First-principles data

| formula | space group | theory | result |
|---|---|---|---|
| Cu3Rh3S8 | R-3m, #166 | HSE06 | single-crystal elastic constant C33 145.7 GPa; single-crystal elastic constant C44 25.30 GPa; polycrystalline Poisson's ratio ν (Hill average) 0.386 |
| CuGeAsS | R3m | PBEsol | single-crystal elastic constant C33 158.0 GPa; single-crystal elastic constant C44 30.34 GPa; polycrystalline Poisson's ratio ν (Hill average) 0.301; polycrystalline P-wave velocity 4.966 km s⁻¹; polycrystalline transverse sound velocity 2.649 km s⁻¹; Debye characteristic temperature from elastic data 326.1 K |
| ZnNiCaSr | R3m, #160 | PBEsol | single-crystal elastic constant C33 31.50 GPa; single-crystal elastic constant C44 7.68 GPa; polycrystalline Poisson's ratio ν (Hill average) 0.324; polycrystalline P-wave velocity 3.347 km s⁻¹; polycrystalline transverse sound velocity 1.709 km s⁻¹; Debye characteristic temperature from elastic data 188.0 K |
| Y3Ir2NiAl3 | P-62m | PBEsol | single-crystal elastic constant C33 158.7 GPa; single-crystal elastic constant C44 63.29 GPa; polycrystalline Poisson's ratio ν (Hill average) 0.345; polycrystalline P-wave velocity 4.713 km s⁻¹; polycrystalline transverse sound velocity 2.295 km s⁻¹; Debye characteristic temperature from elastic data 291.6 K |
| CoNb8 | I4/mmm, #139 | PBEsol | single-crystal elastic constant C33 291.9 GPa; single-crystal elastic constant C44 41.05 GPa; polycrystalline Poisson's ratio ν (Hill average) 0.372; polycrystalline P-wave velocity 5.450 km s⁻¹; polycrystalline transverse sound velocity 2.460 km s⁻¹; Debye characteristic temperature from elastic data 323.4 K |
| Hf2MoSi2 | P4/mbm | r²SCAN | single-crystal elastic constant C33 276.5 GPa; single-crystal elastic constant C44 147.2 GPa; polycrystalline Poisson's ratio ν (Hill average) 0.233; polycrystalline P-wave velocity 5.784 km s⁻¹; polycrystalline transverse sound velocity 3.414 km s⁻¹; Debye characteristic temperature from elastic data 441.5 K |
| InCuAg4 | P3m1, #156 | PBEsol | single-crystal elastic constant C33 169.2 GPa; single-crystal elastic constant C44 36.13 GPa; polycrystalline Poisson's ratio ν (Hill average) 0.404; polycrystalline P-wave velocity 3.671 km s⁻¹; polycrystalline transverse sound velocity 1.472 km s⁻¹; Debye characteristic temperature from elastic data 193.8 K |
| CoFe2Mn2 | R-3m, #166 | PBEsol | single-crystal elastic constant C33 623.3 GPa; single-crystal elastic constant C44 139.3 GPa; polycrystalline Poisson's ratio ν (Hill average) 0.268; polycrystalline P-wave velocity 7.588 km s⁻¹; polycrystalline transverse sound velocity 4.272 km s⁻¹; Debye characteristic temperature from elastic data 655.3 K |
| SnCs2Br4I2 | I4/mmm, #139 | PBEsol | single-crystal elastic constant C33 14.53 GPa; single-crystal elastic constant C44 7.57 GPa; polycrystalline Poisson's ratio ν (Hill average) 0.281; polycrystalline P-wave velocity 1.987 km s⁻¹; polycrystalline transverse sound velocity 1.096 km s⁻¹; Debye characteristic temperature from elastic data 108.3 K |
| Al2GaP2Sb | I-4m2, #119 | PBEsol | single-crystal elastic constant C33 110.5 GPa; single-crystal elastic constant C44 48.22 GPa; polycrystalline Poisson's ratio ν (Hill average) 0.269; empirically predicted hardness HV 5.950 GPa; polycrystalline P-wave velocity 5.807 km s⁻¹; polycrystalline transverse sound velocity 3.263 km s⁻¹ |
| NbZrN2 | P6_3mc, #186 | HSE06 | single-crystal elastic constant C33 555.8 GPa; single-crystal elastic constant C44 169.8 GPa; polycrystalline Poisson's ratio ν (Hill average) 0.275 |
| HfTi3Al2 | P-3m1 | SOGGA | single-crystal elastic constant C33 223.8 GPa; single-crystal elastic constant C44 74.02 GPa; polycrystalline Poisson's ratio ν (Hill average) 0.250 |